Simulation summary

crystal & space group & case & theory & remark & result \\
\hline
monoclinic InGaZnO$_{4}$ & P2/m & Se substituting for O, Ga and Zn ordered in rows, charge +3, spin 1/2, on the O site with 1 Ga and 3 In at a mean 2.15 Å, about C1 symmetry, nucleus: In with 6 O at 2.15 to 2.27 Å, 3.2 Å from the atom with the most spin & DD-PBE0 on HSE06 geometries & this charge is never the stable one & NQCC of ¹¹⁵In 196 MHz; Voronoi spin population of the atom -0.003 electrons \\
silicon (100) surface (2×1) whose dimers each carry one hydrogen atom and one OH group, with all the groups on the same side of the row & - & Hf atom (in Cl3Hf; bonded to 3 Cl, and to 2 O of the surface) of the adsorbed product of the step O-H* + HfCl4 → O-HfCl3* + HCl, surface concentration Γ = 0.85 nm⁻² & r2SCAN on r2SCAN+rVV10 geometries & the product may have lower forms & Bader charge on Hf in the ground state 2.44 e \\
unimolecular gas-phase decomposition of Si(SiCl$_{3}$)Cl$_{2}$ to SiCl$_{2}$ + SiCl$_{3}$ & - & - & PBE0-D3(BJ)//ωB97X-D3(BJ) & not checked against measurements & bond dissociation energy at 0 K 1.69 eV \\
hexagonal SiC & P6$_{3}$mc & cleavage on the (01-12) plane, 4H phase, two C-terminated surfaces formed by splitting a single atomic layer between them & r²SCAN & not checked against measurements; may depend on the slab's thickness; this cut was chosen for its relaxed work, and a flat one may break fewer bonds & rigid decohesion energy (sum over both surfaces, no relaxation) 9.26 J m-2; rigid decohesion energy per bond crossing the cleavage plane 3.38 eV \\
gallium-doped SiGe (F-43m) with a dopant concentration of 7.3×10²⁰ atoms/cm³ (3.12% of the germanium replaced) & - & periodically doped ordered alloy, neutral impurities, r2SCAN cell parameters from before doping, excluding SOC & LAK on r2SCAN geometries & the same calculation in HSE06 missed its lab check & computed energy gap change due to doping, between the band edges of host character -0.052 eV \\
wurtzite GaN with Gd on 33.3% of the cation sites & - & (0001) film at +3% biaxial strain, one quasi-random Ga32Gd16N48 cell & r2SCAN+rVV10 & this method missed its lab check & ε$_{∞}$,⊥ 6.43; ion-clamped dielectric constant parallel to c 6.36 \\
amorphous gallium zinc oxide with an atomic Ga:Zn ratio of 5:1 & - & Ga atom (with a share of the trapped electrons; neighbours O at 1.87, 1.91 and 1.97 Å; nearest metal Ga at 2.43 Å; 1.85 Å from the defect) at an O vacancy holding one H (charge -1; as H on metal; the missing O was bonded to 3 Ga; nearest metals Ga at 1.6 Å, Ga at 1.8 Å, Ga at 2.1 Å, Ga at 3.4 Å and Ga at 3.4 Å) & r²SCAN & a learned potential made the glass; metals trap two of the electrons, and in HSE06 such forms are almost never as stable as charge +1 & additional s electron count in the atom's sphere compared with its defect-free value 0.14 \\
amorphous HfO$_{2}$ bearing 6.7 OH groups per square nanometer & - & surface Hf atom (bonded to 6 O, and to O of the adsorbate; 3.2 Å below the adsorbate-free surface's top heavy atom) beside reacted MeSO3H (split into CH3O3S (on Hf) and H (on O)), surface concentration Γ = 0.84 nm⁻² & HSE06 ΔSCF on r2SCAN+rVV10 geometries & its lab check passed, but had no case like this; one small patch, and a learned potential made the glass; other products may be lower; less sure for a transition metal in a compound & Hf 4f7/2 core-level shift with respect to the substrate line 0.36 eV \\
Zn and Ti co-doped wurtzite AlN (16.7% and 16.7% of cation sites, respectively) & - & fully relaxed, one Al$_{32}$Zn$_{8}$Ti$_{8}$N$_{48}$ SQS, lowest unconstrained polarization switching pathway found for 48 f.u. & HSE06 on r2SCAN+rVV10 geometries & - & computed electronic band gap (at the transition state) 2.0 eV \\
product complex of the vapor-phase ligand redistribution TiCl$_{4}$ + Al(C$_{2}$H$_{5}$)$_{3}$ → Ti(C$_{2}$H$_{5}$)Cl$_{3}$ + Al(C$_{2}$H$_{5}$)$_{2}$Cl & - & in the singlet electronic state & PW6B95-D3(BJ)//ωB97X-D3(BJ) & not checked against measurements & 298 K enthalpy referenced to the isolated reactants -105.6 kJ mol⁻¹ \\
Si$_{2}$Cl$_{6}$(ads) on the mixed Ni–Si termination of NiSi(010) (unit cell edges b < a < c) & - & - & optB88-vdW//rev-vdW-DF2 & the same calculation in rev-vdW-DF2 missed its lab check & adsorption energy ΔE$_{ads}$ (exothermic negative) -0.71 eV; ΔE$_{form}$ with HCl, SiH$_{4}$ and H$_{2}$ gases as the energy reference -5.62 eV \\
beta-MoB & Cmcm & (010) top surface, current along [001], single crystal with fully diffuse surfaces & r2SCAN + a Boltzmann size-effect model & not checked against measurements; its bulk resistivity comes from a calculation that missed its lab check & thin-film resistivity at 295 K and 5 nm thickness 15.8 uOhm cm; thin-film resistivity at 295 K and 10 nm thickness 13.0 uOhm cm; thin-film resistivity at 295 K and 20 nm thickness 11.5 uOhm cm \\
HfZrO4 & Pc & Cu on Hf's site, net spin 4 μB at charge +1 and 3 μB at charge 0 & r²SCAN & one charge is never the lowest (negative U); the same atoms are lower as another defect; the spin is unsure; one charge would lose its carrier to a band & mass-weighted lattice relaxation ΔQ between the +1 and 0 charge states 2.07 amu^½ Å; maximum ionic displacement between the +1 and 0 charge states 0.11 Å \\
B$_{2}$H$_{6}$/Si$_{0.5}$Ge$_{0.5}$(100) with OH bonded to the dimer Si and H bonded to the dimer Ge, alternating from side to side along the row & - & molecularly adsorbed at 0.82 per nm² & rev-vdW-DF2//r2SCAN+rVV10 & not checked against measurements; one random arrangement of the alloy & adsorbate binding energy E$_{b}$ (more negative = stronger binding) -0.27 eV \\
orthorhombic Rh$_{2}$Si & Pnma & - & r²SCAN & not checked against measurements & Si s contribution to the projected density of states at the Fermi level 1 %; PDOS_Si-p(E$_{F}$)/ΣPDOS(E$_{F}$) 6 %; Rh s contribution to the projected density of states at the Fermi level 2 %; PDOS_Rh-p(E$_{F}$)/ΣPDOS(E$_{F}$) 1 %; PDOS_Rh-d(E$_{F}$)/ΣPDOS(E$_{F}$) 89 % \\
polar orthorhombic ZrO$_{2}$ (space group 29) with a cation-site Ce fraction of 6.25% & - & (001) epitaxial film, -1% biaxial strain, alloy modeled by one Zr$_{30}$Ce$_{2}$O$_{64}$ SQS, polarization reversal of 32 formula units along the lowest path found without constraints & DFT-LDA & not checked against measurements & ΔE$_{sw}$ (switching barrier) 24.0 meV per formula unit \\
Au & - & geometry optimized at the r²SCAN level & HSE06 + Boltzmann transport with a constant mean free path & the same calculation in r2SCAN missed its lab check & weak-field ordinary Hall coefficient at 295 K -0.663 ×10⁻¹⁰ m³/C \\
monoclinic ZrO$_{2}$ & P2$_{1}$/c & missing Zr atom, M$_{tot}$ = 1 μ_B at q = -1, M$_{tot}$ = 0 μ_B at q = -2, metastable state at q = -1 & DD-r2SCAN & one charge is never the lowest (negative U); such values missed their lab check & vertical PL energy, conduction band electron captured by the defect at q = -1 1.96 eV; optical ionization energy (vertical) for electron detrapping from charge -2 5.19 eV \\
Sc substituting for one Al atom at a depth of 4.9 Å in Al/Sc-terminated Al$_{3}$Sc(111) & - & - & rev-vdW-DF2 & this method missed its lab check on pure metals & substitutional formation energy E$_{form}$ (Sc supplied by solid scandium, Al removed to solid aluminum) 0.75 eV \\
gas-phase reaction SiH3(NEt2) + H2O → SiH3(OH) + HNEt2 & - & - & PBE0-D3(BJ) & not checked against measurements; the barrier from the reactants' complex may be much higher & one-step activation enthalpy at 298 K relative to the separated reactants 55.4 kJ mol⁻¹; S(TS) − ΣS(separated reactants) at 298 K and 1 bar, one step -169 J/(mol K) \\
gas-phase reaction ZnCl2(PH3) → ZnCl2 + PH3 & - & - & ωB97M-V//PBE0-D3(BJ) & not checked against measurements & bond dissociation energy at 298 K (as an enthalpy) 35.9 kJ mol⁻¹; Gibbs free energy of reaction at 298 K and 1 bar 5 kJ mol⁻¹; Gibbs free energy of reaction at 500 K and 1 bar -17 kJ mol⁻¹; Gibbs free energy of reaction at 700 K and 1 bar -39 kJ mol⁻¹ \\
reaction H2* → 2 H* on Ru(0001) precovered with 1.9 PhEt per nm² & - & 1.59 nm² cell, PhEt: ethylbenzene & rev-vdW-DF2 & - & transition-state H–H bond length for the bond being broken 1.06 Å; abs(ν$_{imag}$) at the TS, rigid slab 494 1/cm; net atomic Bader charges summed over the adsorbate in the transition state -0.14 e; ZPE correction to E$_{a}$,fwd -0.04 eV \\
one Ag atom on free-standing graphene with a 21.8° tilt boundary of pentagons and heptagons & - & where it lands & r2SCAN+rVV10 & this method missed its lab check & vertical distance from the sheet midplane 2.47 Å \\
interstitial F at the coincidence interface of Al3Sc(111) with O-terminated α-quartz SiO2(0001) & - & one solute atom per 0.87 nm², matched at 3:4 surface cells, rotated by 30°, SiO2 strained by 1.7% and 1.7% & r²SCAN & this method missed its lab check; an idealized interface, with no sites tried inside the SiO2; the partner has distorted; a lower structure may exist; the conductor would break within itself first; the fracture surfaces are metastable; the bare oxygen-rich face may have a lower form & ΔW$_{sep}$ per solute atom (Rice-Wang), solute on the Al$_{3}$Sc fracture surface, negative for embrittlement 0.38 eV; change in interfacial work of separation ΔW$_{sep}$ per area, solute on the Al$_{3}$Sc side after fracture 0.07 J m-2 \\